{"formula": "Pt(111) with 0.9×10¹⁴ F/cm² on its terrace", "case": "etch step *PtF + *F → PtF2(g) (the Pt is an adatom, and takes F from the terrace), simulation cell with a 1.07 nm² cross-section parallel to the surface", "xc": "r2SCAN+rVV10", "remark": "its electronic state is in doubt", "Pt-F distance at the transition state (a bond that the reaction forms) [Å]": 2.00, "Pt-F distance at the transition state (a bond that the reaction breaks) [Å]": 2.71, "lower bound on the transition state's imaginary frequency [cm-1]": 40}